Calculated properties

Compound; Symmetry; Case; Method; Remark; Result
Ag6CuPt7; Amm2; -; DFT-PBEsol; -; energy of mixing from Ag3Cu4 and Ag3Pt4 in the I4/mmm structure -33.85 meV/atom
ZnVO3; Cmcm; -; DFT (LDA); doubtful: it includes the strain energy of another functional's geometry; formation energy -2.18 eV/atom
Zr2MoB6; P6/mmm; -; DFT (r2SCAN); -; "lattice constant a 5.362 Å; lattice constant c 3.524 Å"
MnPt2Al; P4/mmm; -; DFT (r2SCAN); not the ground state; "density of states within about 0.2 eV of the Fermi level 0.235 states/eV per atom; mean Fermi velocity 8.041 10⁵ m/s; spin polarisation near the Fermi level 16.37 %; shear modulus (Hill average) 81.33 GPa; Young's modulus (Hill average) 213.4 GPa; elastic constant C11 320.4 GPa"
YSc5Ga2O2; Amm2; -; HSEsol+SOC; -; density of states within about 0.4 eV of the Fermi level 0.533 states/eV per atom
YNiCuSi2; I-4m2; -; hybrid DFT (HSE06); doubtful: it includes the strain energy of another functional's geometry; formation energy -0.76 eV/atom
Zn2GeSiN4; I-4; indium substitutional on germanium, sublattice concentration 1/4; DD-RSH-CAM; -; "calculated widest gap near the Fermi level 2.559 eV; calculated gap between filled and empty levels 0.000 eV; net spin moment of the cell 1 μB; largest spin moment on one atom 0.197 μB"
SrCoGe2O6; C2/c; (001) surface, 5.3 Å film; hybrid DFT (HSE06); -; calculated band gap 3.85 eV
Cu8AgPd5In6Sn4; Pm; -; DFT-PBEsol; -; formation energy -0.04 eV/atom
NbW4Mo2; Fmm2; -; hybrid DFT (HSE06); -; calculated band gap 0.00 eV
Rb2PdI6; I4/m; neutral iodine-on-palladium antisite defect, 36-atom host supercell; HSE03; -; largest spin moment on one atom 0.209 μB
SnSeTe; C2/m; -; TM; doubtful: it includes the strain energy of another functional's geometry; formation energy -0.27 eV/atom